Calculated properties

When the reaction Al* + 3 F* + 2 NH3(g) → AlF(NH2)2(g) + 2 HF(g) at the added Al atom (originally bonded to 5 F) on α-AlF<sub>3</sub>(01-12) + 1 AlF<sub>3</sub> (1.92 nm² supercell) is calculated with RPBE//r²SCAN+rVV10 (remark: r2SCAN+rVV10 missed its lab check on which materials etch), the energy of the overall reaction per atom removed is 3.68 eV.
We ran RPBE ΔSCF on r²SCAN+rVV10 geometries on a Si atom (bonded to 2 H and 2 N, and to 2 Cu of the surface) of intact adsorbed SiH2(NEt2)2 on adsorbate-free Cu(111) (adsorbed at an areal density of 0.67/nm²) (remark: its lab check passed, but had no case like this) and found that its Si 2p3/2 core-level binding energy relative to E<sub>F</sub> (calibrated against one experimental peak) is 100.74 eV.
When Li on Al's site next to a vacancy of N in wurtzite AlN (P63mc) (charge 0, spin 1/2, about Cs symmetry, nucleus: Al with 3 N at 1.84 to 1.85 Å, with the most spin, mean of 2 alike) is calculated with r²SCAN on HSE06 geometries, the e²qQ/h of ²⁷Al is 20.1 MHz and the Voronoi spin population of the atom is 0.234 electrons.
We ran ωB97X-D3(BJ) on the exit-channel complex of the gas-phase RhCl3 + GeH3 → RhCl2 + GeH3Cl abstraction (doublet) and found that its Rh–Cl distance (bond broken in the reaction) is 2.48 Å, its bond order (Mayer) of the Rh–Cl bond broken on going from reactants to products is 0.44, its germanium–chlorine distance for the bond that the reaction forms is 2.20 Å and its Ge–Cl Mayer BO (bond made in the reaction) is 0.82.
When an In atom (bonded to 6 O at 2.13 to 2.60 Å) in amorphous In-Ga oxide (In:Ga = 1:5) (defect-free, quenched sample 6) is calculated with r²SCAN with semicore states (remark: such values missed their lab check, which had only other elements; a learned potential made the glass), the ¹¹⁵In quadrupolar coupling constant C_Q is -199 MHz.
We ran HSE06 ΔSCF on r²SCAN+rVV10 geometries on a surface Zr atom (bonded to 6 O, and to O of the adsorbate; 1.2 Å below the adsorbate-free surface's top heavy atom) beside intact adsorbed AlMe2(OiPr) on hydroxylated monoclinic ZrO<sub>2</sub>(-111) surface (4.5 bridging OH/nm²) (adsorbed at an areal density of 0.75/nm²) (remark: its lab check passed, but had no case like this; a bond of the surface opens; less sure for a transition metal in a compound) and found that its Zr 3d5/2 core-level shift with respect to the substrate line is 0.23 eV.
When initially bare Rh(111), after adsorbing 12.1 S per nm² (0.75 nm² cell) is calculated with r²SCAN+rVV10 (remark: a rebuilt layer, which a real surface needn't reach; r2SCAN+rVV10's magnetism here may be an artefact), the mean net atomic charge (Bader) before modification, surface Rh that gains 1 added S neighbours is 0.00 e, the mean QTAIM (Bader) atomic charge of surface Rh in the modified surface, 1 added S attached is 0.06 e, the average initial length of the Rh–Rh back bonds left unbroken by the modification, for surface Rh atoms that bond to 1 added S is 2.670 Å and the d<sub>bb</sub>(Rh–Rh), mean over intact back bonds, after modification, surface Rh bonded to 1 added S is 2.724 Å.
When As substituting for N (AsN) in Al<sub>7</sub>BN<sub>8</sub> (Cm) (ordered alloy, lattice site 2a, coordination shell B ×1, Al ×3 at avg. 1.83 Å) is calculated with HSE06 (remark: this charge state isn't settled), the nearest-neighbour As–B distance, charge state -2 is 2.01 Å and the off-center displacement of As (charge state -2) is 0.06 Å.
When W substitution for Al at the coincidence-lattice interface between RuAl(110) and O-terminated α-quartz SiO<sub>2</sub>(0001) (one impurity atom per 1.26 nm², near-coincidence match of 10:6 surface cells, in-plane rotation 0°, misfit accommodated by straining SiO<sub>2</sub> 1.1% and -1%) is calculated with r2SCAN (remark: not checked against measurements; an idealized interface, with no sites tried inside the SiO2; the partner has distorted; may not be fully relaxed; the host has moments that may be an artifact; the interface was relaxed in a higher electronic state; the conductor would break within itself first; the fracture surfaces are metastable; the bare oxygen-rich face may have a lower form), the free-surface segregation energy from a substitutional site in bulk RuAl (negative if bound), solute on the RuAl fracture surface is 0.70 eV.
We ran r²SCAN with a full core hole on an O atom (neighbours Zn at 1.89 Å (which has 4 O), In at 2.07 Å (5 O), In at 2.23 Å (5 O)) in low-density a-InGaZnO<sub>4</sub> (ρ = 4.75 g/cm³) (no defects, quench #6, broadening = 1 eV, energy calibrated to expt. ZnO peak) (remark: not checked against measurements; a learned potential made the glass) and found that its peak absorption cross section at the oxygen K edge (1st peak out of 4) is 0.85 Mb, its O K-edge absorption cross section at the 2nd of 4 peaks is 0.83 Mb, its O K-edge absorption cross section at the 3rd of 4 peaks is 0.66 Mb and its O K-edge NEXAFS peak height (absolute cross section, 4th of 4 peaks) is 0.35 Mb.
We ran LAK on r²SCAN geometries on an O atom (bonded to 1 In and 3 Zn; 3.51 Å from the defect) at an O vacancy (charge +2; the missing O was bonded to 4 Zn; nearest metals Zn at 2.1 Å, Zn at 2.4 Å, Zn at 2.5 Å, Zn at 3.1 Å and Zn at 3.2 Å) in amorphous In-Zn-O with In:Zn = 1:5 (remark: such values missed their lab check; a learned potential made the glass; includes a lasting rearrangement of the glass) and found that its electric quadrupole coupling constant C_Q of the O-17 nucleus is -1.90 MHz.
We ran binary-encounter-Bethe (BEB) theory on G0W0 levels//ωB97X-D3(BJ) on gaseous MoCl(OMe) (name: chloro(methoxo)molybdenum) (remark: not checked against measurements) and found that its electron-impact TICS at 70 eV is 14.3 Å², its electron-impact TICS at 100 eV is 13.9 Å², its electron-impact TICS at 200 eV is 11.1 Å², its electron-impact TICS at 500 eV is 6.52 Å² and its electron-impact TICS at 1000 eV is 3.95 Å².
When the aqueous cleavage of the Si-C bond of Si(OH)<sub>3</sub>-CH<sub>2</sub>F (a cluster model of a low-k film, as made or after a plasma) by water (neat H₂O, associative path, 3 added explicit H₂O) is calculated with ωB97M-V/SMD//B3LYP-D4 (remark: this method missed its lab check), the gas-phase electronic component of the free-energy barrier at 25 °C is 115.8 kJ/mol, the solvation contribution to the Gibbs free energy of activation (implicit solvent, 25 °C) is 6.3 kJ/mol, the ΔZPE‡ at 25 °C is 7.1 kJ/mol, the thermal contribution to the activation enthalpy (excluding zero-point energy) at 25 °C is -5.0 kJ/mol and the contribution of the entropy of activation to ΔG‡ at 25 °C (−TΔS‡) is 53.1 kJ/mol.
When an O atom (bonded to 3 Ga; 2.69 Å from the defect) at an O vacancy holding two H (charge 0; as two H on metals; the missing O was bonded to 3 Ga; nearest metals Ga at 1.8 Å, Ga at 1.9 Å, Ga at 2.0 Å, Ga at 2.8 Å and Ga at 3.2 Å) in amorphous Ga<sub>2</sub>O<sub>3</sub> (a-Ga<sub>2</sub>O<sub>3</sub>) is calculated with r2SCAN (remark: such values missed their lab check; a learned potential made the glass), the electric quadrupole coupling constant C_Q of the O-17 nucleus is 6.31 MHz and the EFG tensor asymmetry is 0.37.
When the band of the O-H stretch of hydrogen-bonded OH bonded to Si (the lower in wavenumber of 2 such; one mode per cell) at the reacting site after the step O-H* + SiMe3(OMe) → O-SiMe2(OMe)* + CH4 on hydroxylated (101) face of α-cristobalite SiO<sub>2</sub> with 4.9 OH nm⁻² present as single silanols (1.6 nm² surface cell) is calculated with PBEsol (remark: the product may have lower forms), the mean length of the bonds involved in the stretch is 0.998 Å.
We ran optB88-vdW//rev-vdW-DF2 on atomic H adsorbed on Co/Si-terminated CoSi(100) precovered with 0.6 iPr-dad per nm² (1.56 nm² cell, iPr-dad: 1,4-diisopropyl-1,4-diazabutadiene) (remark: the same calculation in rev-vdW-DF2 missed its lab check on clean surfaces) and found that its formation energy E<sub>f</sub> with respect to gaseous H<sub>2</sub> is -0.36 eV.